Compound; Space group; System; Method; Remark; Binding energy of the solute–vacancy pair (positive values mean binding) [eV]
ditantalum nitride; No. 162; vacancy-mediated migration of iridium, substitutional on the Ta site, paired with V_Ta; RPBE on r²SCAN geometries; not checked against measurements; 0.30
platinum dialuminide; No. 225; vacancy-mediated migration of palladium, substitutional on the Al site, paired with V_Al; r2SCAN meta-GGA; not checked against measurements; 0.61
MoSi2; I4/mmm; Co migration by the vacancy mechanism, on Si's site, paired with a vacancy of Si; PBEsol on r²SCAN geometries; "not checked against measurements; may not be converged with the cell's size; a lower resting form in this method isn't counted"; 0.00
ScAl; No. 221; vacancy-mediated migration of germanium, substitutional on the Al site, paired with V_Al; RPBE on r²SCAN geometries; not checked against measurements; 0.27
zirconium carbide; No. 225; vacancy-mediated migration of antimony, substitutional on the C site, paired with V_C; optB86b-vdW on r²SCAN geometries; not checked against measurements; 0.21
ruthenium monosilicide; No. 221; vacancy-mediated migration of titanium, substitutional on the Si site, paired with V_Si; PBEsol on r²SCAN geometries; not checked against measurements; 0.10
divanadium nitride; No. 162; vacancy-mediated migration of iron, on the V sublattice, in a pair with one V vacancy; RPBE on r²SCAN geometries; not checked against measurements; 0.32
W2C; P-31m; Y migration by the vacancy mechanism, on W's site, paired with a vacancy of W; r2SCAN meta-GGA; not checked against measurements; 0.44
trimolybdenum silicide; No. 223; vacancy-mediated migration of zinc, substitutional on the Mo site, paired with V_Mo; RPBE on r²SCAN geometries; not checked against measurements; 0.67
HfN; Fm-3m; Cd migration by the vacancy mechanism, on N's site, paired with a vacancy of N; optB86b-vdW on r²SCAN geometries; not checked against measurements; 0.28
OsAl; No. 221; vacancy-mediated migration of lanthanum, starting from La_Os + V_Os, lowest-energy pair with La moved to the Al site; optB86b-vdW on r²SCAN geometries; "not checked against measurements; the host rearranges differently round the pair and the lone vacancy"; 0.46
rhodium silicide; No. 62; vacancy-mediated migration of lanthanum, Si sublattice, paired with V_Si, lattice parameters b < a < c; r2SCAN meta-GGA; "not checked against measurements; may not be converged with the cell's size; the host rearranges differently round the pair and the lone vacancy"; 2.04
zirconium disilicide; No. 63; vacancy-mediated migration of platinum, replacing Zr, paired with a vacancy on the Zr sublattice, axis lengths c < a < b; optB86b-vdW on r²SCAN geometries; "not checked against measurements; the host rearranges differently round the pair and the lone vacancy"; -0.04
Ti2CN; No. 141; vacancy-mediated migration of lanthanum, ordered alloy, substitutional on the Ti site, paired with a Ti vacancy; PBEsol on r²SCAN geometries; not checked against measurements; 0.57
Ru2Al3; I4/mmm; Ti migration by the vacancy mechanism, on Ru's site, paired with a vacancy of Ru; PBEsol on r²SCAN geometries; "not checked against measurements; a structure wasn't relaxed in its final electronic state"; 0.02
niobium trialuminide; No. 139; vacancy-mediated migration of sodium, substitutional on the Al site, paired with V_Al; r2SCAN meta-GGA; not checked against measurements; -0.09
molybdenum phosphide; No. 187; vacancy-mediated migration of silicon, substitutional on the P site, paired with V_P; RPBE on r²SCAN geometries; not checked against measurements; -0.02
TiAlN2; I41/amd; Ir migration by the vacancy mechanism, an ordered alloy, on N's site, paired with a vacancy of N; optB86b-vdW on r²SCAN geometries; not checked against measurements; 1.21
RuTi; No. 221; vacancy-mediated migration of rhodium, starting from Rh_Ti + V_Ti, lowest-energy pair with Rh moved to the Ru site; optB86b-vdW on r²SCAN geometries; "not checked against measurements; the host rearranges differently round the pair and the lone vacancy"; -0.14
tantalum disilicide; No. 180; vacancy-mediated migration of beryllium, substitutional on the Si site, paired with V_Si; PBEsol on r²SCAN geometries; not checked against measurements; -0.08
TiTaN2; I41/amd; Ge migration by the vacancy mechanism, an ordered alloy, on N's site, paired with a vacancy of N; optB86b-vdW on r²SCAN geometries; not checked against measurements; 0.61
Nb4N3; No. 139; vacancy-mediated migration of tantalum, substitutional on the Nb site, paired with V_Nb; PBEsol on r²SCAN geometries; not checked against measurements; 0.08
Ni2Al3; P-3m1; Be migration by the vacancy mechanism, on Ni's site, paired with a vacancy of Ni; RPBE on r²SCAN geometries; not checked against measurements; 0.04
Mo3Al; No. 223; vacancy-mediated migration of copper, substitutional on the Mo site, paired with V_Mo; PBEsol on r²SCAN geometries; not checked against measurements; 0.75